DFT results

AM05 gives the point defect Pd_Co in Co1 Cu1 Ge2 [Pmn2_1] (dopant: Pd, 25%) a density of states within about 0.4 eV of the Fermi energy of 0.402 states/eV per atom. CHGNet 0.3.0+D3(BJ) (machine-learned potential) predicts that Mo1 O4 W1 [Cm] (remark: without LO-TO splitting) has a maximum zone-center phonon frequency (no LO-TO splitting) of 647 1/cm. LDA gives a (11-20)-oriented Ge2 Si3 Sn1 surface [P3m1] (film thickness: 4.0 Å, termination: H) an E_vac − E_CBM of 3.08 eV. PBEsol predicts that a (11-20)-oriented Mg1 S2 Se2 Zn3 surface [P3m1] (5.9 Å thick film) has an E_vac − E_VBM of 6.01 eV. PBEsol+D3(BJ) predicts that a sheet of CuInTe2 [P-4m2] (5 layers) has an E_vac − E_CBM of 4.08 eV. PBE+D3(BJ) gives the point defect V_Hf (q = 0) in Hf1 S1 Se1 [P3m1] (27-atom cell, μ_i = μ_i(pure element)) an energy of formation of 7.11 eV. PBE gives zincblende cadmium sulfide a theoretical band gap of 1.17 eV. When it is measured, the band gap is 2.41 eV (cubic). vdW-DF-cx predicts that the point defect Cd_In in Al1 Ga2 In1 O6 [R3] (substitution level 1/4) has a total magnetization of the cell of 1 μB and a maximum local spin moment of 0.103 μB. PET-OMat-S+D3(BJ) (machine-learned potential) predicts that Al3 Ga2 In1 P6 [Cm] has a formation energy of -0.45 eV atom⁻¹. revPBE gives a (11-20)-oriented Al2 Ga1 P3 surface [P3m1] (9.7 Å thick film) a theoretical band gap of 1.02 eV. PBEsol gives Ge1 Li4 Mg1 O8 Si1 Zn1 [Pm] a theoretical density of 3.439 g/cc, a mean nearest-neighbour (NN) spacing of 1.796 Å, a unit cell dimension a of 4.968 Å, a b lattice parameter of 6.182 Å, a c-axis length of 5.441 Å and an angle between the a and c axes of the conventional cell of 90.11 degrees. PBE predicts that Fe2Si [P-3m1] has a formation energy of -0.36 eV atom⁻¹. As measured, Fe2Si (phase not stated) has a formation enthalpy of -77.9 kJ/mol. r2SCAN predicts that a free-standing 2D crystal of In1 Sb1 Se3 (remark: doubtful) has an E_vac − E_VBM of 5.44 eV. PBEsol predicts that the point defect C_N (next to 2 Hf and 4 Zr) in Hf1 N2 Zr1 [C2/m] (dopant: C, 25%) has a density of states within about 0.4 eV of the Fermi energy of 0.276 states/eV per atom. SCAN predicts that Nb6 Sn6 Y1 [P6/mmm] (remark: doubtful: it includes the strain energy of another functional's geometry) has a formation energy of -0.42 eV atom⁻¹. PBE+D3(BJ) predicts that vanadium disulfide (VS2) [P-3m1] has a formation energy of -0.99 eV atom⁻¹. HSE06@PBE predicts that La4 O2 S1 Se3 [Pmc2_1] has a theoretical band gap of 2.83 eV. HSE06 predicts that Br1 Cl2 Na3 [P-6m2] has a theoretical E_g^dir of 5.116 eV. PBEsol predicts that the (100) surface of Ga5NP3As [Imm2] (3.8 Å film) has an E_vac − E_VBM of 5.01 eV. PBEsol gives Hg2 Te3 Zn1 [C2] (remark: doubtful: the gap is so narrow that the bands may be inverted) a hole effective mass m_h* harmonically averaged over directions of 0.406 m_e. PBE gives the (11-20) surface of alpha-LiAlO2 [R-3m] (5.7 Å film) an E_vac − E_CBM of 2.49 eV. MACE-MPA-0 (machine-learned potential) gives Nb5 O9 Se3 Ta1 [P31m] (remark: doubtful: it includes the strain energy of another functional's geometry) a formation energy of -1.81 eV atom⁻¹. r2SCAN predicts that the point defect Zr_Na in Bi1 Na1 [P4/mmm] (substitution level 1/16) (remark: doubtful) has a ΔE_sub of 0.15 eV. PBEsol gives As substituting for Sn (site 1 of 3) in Au2CuSn3 [P-3m1] (1 in 18) a unit cell dimension a of 4.252 Å, a c-axis length of 16.02 Å, an average distance from the dopant site to its 6 nearest neighbors of 2.699 Å and a relative change in volume per atom of -0.663 %. LDA gives the point defect B_Si in Mg2 N4 Si1 Sn1 [I-4] (substitution level 1/4) a total magnetization of the cell of 1 μB and a maximum local spin moment of 0.174 μB. PET-OMAD-S (machine-learned potential) predicts that Ta3WMo2 [Amm2] has a lowest ω_opt(Γ) (< 0 if imaginary) of 101.8 1/cm. PBEsol gives a (0001)-oriented omega-phase titanium surface (12.1 Å thick film) an E_surf of 2.05 J/m². In the lab, Ti (phase not stated) shows a mean surface energy of 1.7 J/m² (high temperature, printed temperature unit doubtful). LDA predicts that a (0001)-oriented alpha-quartz germanium dioxide surface (5.8 Å thick film) has an E_vac − E_CBM of 6.53 eV. PET-OMAD-S (machine-learned potential) gives the (11-20) surface of ScAlN2 [R3m] (8.2 Å film) an E_surf of 1.51 J/m². MACE-MPA-0 (machine-learned potential) predicts that the point defect Ni_Al (q = 0) (next to 6 Co and 2 Ni) in Al5 Co2 Ni3 [Cmmm] (40-atom cell, μ_i = μ_i(pure element)) has an energy of formation of 1.36 eV. PBE predicts that B1 C5 Li1 [Amm2] has a unit cell dimension a of 3.861 Å, a b lattice parameter of 7.646 Å and a c-axis length of 4.429 Å. RPBE gives C substituting for N (next to 5 Hf and 1 Zr) in Hf3ZrN4 [I4/mmm] (25% C) a density of states within about 0.4 eV of the Fermi energy of 0.268 states/eV per atom.